Formula, Symmetry, Case, Functional, Remark, Result
trigonal Mg4Hg2STe5, "P3m1, #156", -, TM, -, density of states within about 0.4 eV of the Fermi level 0.279 states/eV per atom
D8m W5Si3, -, -0.8% (110) biaxial strain, MS-B86bl, -, density of states within about 0.4 eV of the Fermi level 0.545 states/eV per atom
TaV2Ni6Cd3, Cmmm, -, HISS+SOC, -, density of states within about 0.4 eV of the Fermi level 0.420 states/eV per atom
monoclinic MgCd2Sc6Al3, "C2/m, #12", using the MgCd2Sc6In3 cell parameters, PBEsol, -, density of states within about 0.4 eV of the Fermi level 0.751 states/eV per atom; shear modulus (Hill average) 33.80 GPa; Young's modulus (Hill average) 84.67 GPa; Poisson's ratio (Hill average) 0.252; longitudinal speed of sound in a polycrystal 5.144 km/s; transverse speed of sound in a polycrystal 2.960 km/s
Cs2KVBr6, Fm-3m, spins alternating (111) planes, r²SCAN, "doubtful: the average over energy may be far from the value at the Fermi level itself, and can even change the other way", density of states within about 0.4 eV of the Fermi level 0.419 states/eV per atom
Hf2TiCrN4, Imma, Imma order with 62% unlike pairs, r²SCAN, -, density of states within about 0.4 eV of the Fermi level 0.438 states/eV per atom; spin polarisation near the Fermi level 6.05 %; largest spin moment on one atom 2.412 μB; energy relative to the Cmmm order 11.33 meV/atom
orthorhombic ZrNiSi, "Pnma, #62", -, r²SCAN, "doubtful: the average over energy may be far from the value at the Fermi level itself, and can even change the other way", density of states within about 0.4 eV of the Fermi level 0.427 states/eV per atom
monoclinic TaNb2Ni2Al7, "Cm, #8", -3% strain applied along the [010] axis, PBEsol, -, "density of states within about 0.4 eV of the Fermi level 0.596 states/eV per atom; energy relative to the unstrained cell 12.06 meV/atom; uniaxial stress, positive in tension -9.083 GPa"
V3WTi2C6, P-3m1, -, optB86b-vdW, -, density of states within about 0.4 eV of the Fermi level 0.457 states/eV per atom
orthorhombic SrCu2O3, "Pmmn, #59", -0.8% (010) biaxial strain, LDA, -, "density of states within about 0.4 eV of the Fermi level 0.299 states/eV per atom; energy relative to the unstrained cell 1.011 meV/atom; mean in-plane stress, positive in tension -1.632 GPa"
trigonal LaEu2Al6Ge6, "P-31m, #162", -, r²SCAN, -, density of states within about 0.4 eV of the Fermi level 0.754 states/eV per atom; spin polarisation near the Fermi level 76.86 %; largest spin moment on one atom 6.488 μB
orthorhombic Fe4CoNi3, "Fmm2, #42", -, PBEsol, not the ground state, density of states within about 0.4 eV of the Fermi level 1.311 states/eV per atom; largest spin moment on one atom 2.225 μB